## β-MoSi2 (space group P6222)
r²SCAN results
bulk modulus B0: 222 GPa
expt.: MoSi2 (tetragonal, I4/mmm): bulk modulus = 191.8 GPa (about 95% dense, 5.991 g/cc)

## AgAuS (space group No. 12)
r2SCAN+rVV10 results
bulk modulus B0: 47 GPa

## Sc₂Ni₃GeSi₄ (space group No. 72)
r²SCAN results
bulk modulus B0: 147 GPa

## KNaMoO₄ (space group No. 1)
r²SCAN results
bulk modulus B0: 33 GPa

## CsBaAl₂Si₂ (space group No. 164)
r²SCAN results
bulk modulus B0: 40 GPa

## ThMnB4 (space group Cmmm)
r²SCAN results
bulk modulus B0: 172 GPa

## BaY₂NiO₅ (space group No. 71)
r²SCAN results
bulk modulus B0: 146 GPa

## ZrCoZnGa₄ (space group No. 123), spin-restricted
r²SCAN results
bulk modulus B0: 122 GPa